Simulation summary

cod adsorbed on Rh(111), cod: 1,5-cyclooctadiene
functional: rev-vdW-DF2
nearest-neighbour C_ads–Rh_surf distance: 2.17 angstrom
nearest-neighbour H_ads–Rh_surf distance: 2.01 angstrom
longest C-C bond length in the adsorbate: 1.53 angstrom